DFT results

transition-state theory on HSE06-D3(BJ)//r2SCAN+rVV10 run on otherwise H-covered Ge(001)-2×1, reaction SiCl4(g) → SiCl3* + Cl* (dissociative adsorption; SiCl3 goes to the Ge atom and Cl to the Sn atom) at neighbouring atoms of two dimers in one row (bare Ge and bare Sn), 2.56 nm² cell (remark: r2SCAN+rVV10 missed its lab check on barriers; a lower path may exist) finished: log10 of the gas-surface reaction rate in s⁻¹ per free site at a reactant gas pressure of 1 Torr and 300 °C = 1.5, log10 of the gas-surface reaction rate in s⁻¹ per free site at a reactant gas pressure of 1 Torr and 400 °C = 1.6, log10 of the gas-surface reaction rate in s⁻¹ per free site at a reactant gas pressure of 1 Torr and 500 °C = 1.6, log10 of the surface reaction rate constant in s⁻¹, starting from the adsorbed state, at 300 °C = 7.2, log10 of the surface reaction rate constant in s⁻¹, starting from the adsorbed state, at 400 °C = 7.9, log10 of the surface reaction rate constant in s⁻¹, starting from the adsorbed state, at 500 °C = 8.5